Calculated properties

* a free-standing (101) film of 8 cation layers cut from polar orthorhombic (Pca21) HfO2, polar axis c, with 4 H2O taken up on each face and 1 × (H⁺ taken off on the positive face and H⁺ added on the negative face) per 36 Å² cell: one-shot HSE06 on r2SCAN+rVV10 orbitals and geometries (remark: not checked against measurements; the bare film is only metastable) H2O adsorption energy per cell relative to the bare film (negative = favorable) -10.233 eV